Simulation summary

Task: estimate the r2SCAN+SOC result for the LuPb2 (100) surface in I4/mmm, #139 (9.6 Å film).
Answer: E_vac − E_F 3.9 eV

Q: What does DFT (PBEsol) give for the Ti2Pd2GaSb (110) surface in I-42d, #122 (6.4 Å film)?
A: The mean NN distance is 2.527 Å, the distance between the top and bottom atomic planes of the slab is 4.701 Å and the minimum nearest-neighbour distance is 2.473 Å.